Computed values

* GaN (gallium(III) nitride) in #186, Cu interstitial at an a-type TED, Burgers vector 1/3⟨11-20⟩, line along [0001], glide plane (1-100), core structure: 8 ring, one defect per 10.4 Å of line: r²SCAN distance from Cu to its nearest atom (at the core, charge +1) 1.79 Å, Löwdin charge of Cu (at the core, charge +1) 0.91 e, distance of its best site from the core's centre (charge +1) 1.2 Å, excess Voronoi volume of its best site in the clean core (charge +1) 9.7 %
* ZnS (zinc(II) sulfide) in #216, Cu substituting for Zn at the Zn core of a 30° Shockley partial, Burgers vector 1/6⟨112⟩, line along ⟨110⟩, glide plane (111), core structure: glide set, unreconstructed, one defect per 15.2 Å of line: r²SCAN distance from Cu to its nearest atom (at the core, charge -1) 2.21 Å, Löwdin charge of Cu (at the core, charge -1) 0.61 e, distance of its best site from the core's centre (charge -1) 0.2 Å, excess Voronoi volume of its best site in the clean core (charge -1) 14.1 %